DFT results

aluminum nitride (space group P63mc, No. 186), wurtzite, (10-10)[0001] shear, all other stress components relaxed; r2SCAN (remark: past the first instability in r2SCAN); separation of the aluminum–nitrogen neighbours most extended by the load when sheared to 28% strain 2.032 angstrom; separation of the aluminum–nitrogen neighbours most extended by the load when sheared to 31.5% strain 2.037 angstrom; separation of the aluminum–nitrogen neighbours most extended by the load when sheared to 32.4% strain 2.036 angstrom; separation of the aluminum–nitrogen neighbours most extended by the load when sheared to 33.2% strain 2.009 angstrom